DFT results

- the third transition state in the aqueous cleavage of the Ge-O bond of Ge(OH)2F-OSiH3 (a cluster model of SiGe's oxide) by OH⁻, 3 further explicit waters, etchant at 1 mol/L, associative path; at this point: 2 H transfers: ωB97M-V/SMD//B3LYP-D4 Wiberg bond order between the central Ge and the leaving O 0.68, IAO-derived charge of the germanium center 1.76 e, intrinsic atomic orbital (IAO) charge of the departing oxygen -0.99 e
- second transition state of attack by aqueous HF with H3O⁺ on the SiGe model cluster Ge(SiH3)3-OH (Ge–O cleavage pathway), 3 further explicit waters, etchant at 1 mol/L, its parts already together, associative path; at this point: H transfer: ωB97M-V/SMD//B3LYP-D4 Wiberg bond order between the central Ge and the leaving O 0.17, IAO-derived charge of the germanium center 0.32 e, intrinsic atomic orbital (IAO) charge of the departing oxygen -0.75 e